Formula, Symmetry, Case, Method, Remark, Ballistic conductance Gb [G₀], Ballistic conductance per unit cross-sectional area [×10¹⁵ S/m²], Bulk-normalized ballistic conductance per area, CRTA conductivity divided by the bulk value at identical τ
osmium monosilicide, Pm-3m, "freestanding [111]-oriented nanowire, 0.94 nm in diameter,, 28 atoms per unit cell, composition Os14Si14, T = 300 K, transport along the wire axis", PBEsol + non-self-consistent spin-orbit coupling on rescaled r2SCAN geometries, not checked against measurements, 5.86, 0.651, 1.90, 0.490